a shorted capacitor of polar (Pca21) HfO2 (001) between Ti-ended TiN(111) electrodes, 8 cation planes thick, rock-salt TiN strained to fit the film, abrupt single-domain model, polarization counted from cubic fluorite, with 1 O added for each outermost cation at its top interface, polarized toward the top interface, planes counted from the interface that the polarization points away from by r2SCAN+rVV10 (remark: not checked against measurements) → mean cation Bader charge q$_{Bader}$ in cation plane 7 2.64 e, mean cation Bader charge q$_{Bader}$ in cation plane 8 2.57 e